First-principles data

Task: estimate the HSE06 ΔSCF on r2SCAN geometries result for Cl on O's site next to Sr on Zr's site in monoclinic ZrO2 (P21/c) (charge +3, on the O site with 3 Zr at 2.05 to 2.16 Å, atom: Cl with 4 O at 1.71 to 2.11 Å, 3 Zr at 2.55 to 3.11 Å and 1 Sr at 3.09 Å, part of the defect) (remark: such values missed their lab check, which had only other elements).
Answer: Cl 2p core-level shift with respect to Cl_O in the +1 charge state 4.65 eV

Task: estimate the r2SCAN ΔSCF result for a complex of a silver substitutional on cadmium and a chlorine substitutional on tellurium in sphalerite-type CdTe (charge 0, atom: Cl with 3 Cd at 2.75 to 2.76 Å, part of the defect) (remark: such values missed their lab check, which had only other elements).
Answer: Cl 2p core-level shift with respect to Cl_Te in the +1 charge state -0.28 eV, initial-state component of the Cl 2p XPS chemical shift, referenced to chlorine substituting for tellurium in the +1 charge state -0.37 eV and final-state contribution to the Cl 2p core-level shift relative to Cl on the Te site in charge state +1 0.09 eV